Simulation summary

KBrCl4 in I4/mcm was studied in r2SCAN+rVV10, where its calculated least direct gap equals 2.41 eV.
Y2Ti3MoO12 in P-1 was studied in HSE06, where its calculated least direct gap equals 3.98 eV.
monoclinic RbBiSF2 in C2/m was studied in r2SCAN+rVV10, where its calculated least direct gap equals 2.45 eV.
Within HSE06, monoclinic Cd(SeCN)2 in P21/c is found to have a calculated least direct gap of 3.98 eV.
Within HSE06, orthorhombic InSnBr3 in Cmcm is found to have a calculated least direct gap of 2.36 eV.
cubic LiBiS2 in Fd-3m was studied in HSE06, where its calculated least direct gap equals 2.69 eV and its density equals 5.44 g/cm³.
Within HSE06, orthorhombic SrI2 in Pnma is found to have a calculated least direct gap of 4.78 eV.
Within PBEsol, triclinic KNaSn2O3 in P1 is found to have a calculated least direct gap of 1.77 eV.
Within HSE06, orthorhombic BiIO4 in C2221 is found to have a calculated least direct gap of 3.92 eV and a calculated band gap with spin-orbit coupling of 3.37 eV. As measured, BiIO4 (orthorhombic, Pca21) has an optical gap of 3.13 eV (powder, indirect, Tauc plot, UV-vis diffuse reflectance).
orthorhombic BaNbO2N in Pmc21 was studied in HSE06, where its calculated least direct gap equals 3.00 eV, its density equals 6.38 g/cm³ and its energy above competing phases equals -32 meV/atom.
Within HSE06, alpha-quartz-type GaAsO4 is found to have a calculated least direct gap of 5.49 eV.
Within r2SCAN+rVV10, monoclinic NbTeI in Cm is found to have a calculated least direct gap of 0.65 eV.
SnIF in Pnma was studied in HSE06, where its calculated least direct gap equals 3.06 eV.
Within HSE06, tetragonal K2O in P42/mnm is found to have a calculated least direct gap of 1.87 eV.
trigonal Mg3O2(OH)2 in P-3m1 was studied in HSE06, where its calculated least direct gap equals 6.00 eV.
BaH2 in P4/nmm was studied in HSE06, where its calculated least direct gap equals 4.37 eV.